Simulation summary

| Formula | Space group | Functional | Remark | Energy of mixing ΔE<sub>mix</sub> (reference states: Ag<sub>2</sub>BrCl<sub>3</sub> and Cu<sub>2</sub>BrCl<sub>3</sub>, both in space group Pm) [meV atom⁻¹] |
|---|---|---|---|---|
| Ag3 Br2 Cl6 Cu1 | Cm | SevenNet-0 (machine-learned potential) | doubtful: it includes the strain energy of another functional's geometry | -9.713 |
| Cu3AgBr2Cl6 | Cm | r2SCAN+D3(BJ) | doubtful | -3.117 |